Computed values

At the PBEsol ΔSCF on r²SCAN+rVV10 geometries level, a Si atom (in Cl5Si2; bonded to 2 Cl and Si, and to O of the surface) of the adsorbed product of the step O-H* + Si2Cl6 → O-Si(SiCl3)Cl2* + HCl (SiCl3 = trichlorosilyl) on ZnO(10-10) (wurtzite), hydroxylated, with 3.0 terminal OH/nm², 3.0 bridging OH/nm² and 3.0 H2O/nm² (coverage 0.75 × 10¹⁴ cm⁻²) (remark: its lab check passed, but had no case like this; the product may have lower forms) shows a Si 2p3/2 core ionization energy (relative to the vacuum level of the surface with no adsorbate, calibrated using one experimental peak) of 106.83 eV.
According to PBEsol ΔSCF on r²SCAN+rVV10 geometries, a surface Si atom (bonded to Si and 2 Ge, and to N of the adsorbate; 0.5 Å below the adsorbate-free surface's top heavy atom) beside reacted Sn(NMe2)4 (split into C6H18N3Sn (on Ge and Si) and C2H6N (on Si)) on pristine Si0.5Ge0.5(100) with buckled dimers in a p(2×2) arrangement (coverage 0.82 × 10¹⁴ cm⁻²) (remark: its lab check passed, but had no case like this; one random arrangement of the alloy; other products may be lower) has a Si 2p3/2 core ionization energy (relative to the vacuum level of the surface with no adsorbate, calibrated using one experimental peak) of 104.70 eV and a Si 2p3/2 binding energy shift relative to the substrate peak of 0.41 eV.